First-principles data

With DFT-r2SCAN, we obtain for the 13 O atoms (those within 4 Å of the defect) at an O vacancy (charge +2; the missing O was bonded to 2 In and 2 Ga; nearest metals Ga at 2.3 Å, In at 2.4 Å, Ga at 2.4 Å, In at 2.4 Å and Ga at 3.3 Å) in amorphous In-Ga mixed oxide with a molar In-to-Ga ratio of 1:2 (remark: not checked against measurements; a learned potential made the glass; without the cell's charged background, about 0.2 eV higher per unit of positive charge) an average initial-state O 1s core-level binding energy shift relative to the same atoms in the defect-free structure of 0.23 eV.